Simulation summary

When an In atom (bonded to 6 O; 3.49 Å from the defect) at an O vacancy (charge 0; the missing O was bonded to 2 In and 1 Ga; nearest metals In at 1.5 Å, Ga at 1.7 Å, In at 2.5 Å, Zn at 3.2 Å and In at 3.5 Å) in InGaZnO4 in a low-density amorphous state at 5.53 g/cm³ is calculated with LAK on r²SCAN geometries (remark: such values missed their lab check, which had only other elements; a learned potential made the glass; the sign means little, as η is near 1), the C_Q (e²qQ/h) of ¹¹⁵In is -112 MHz.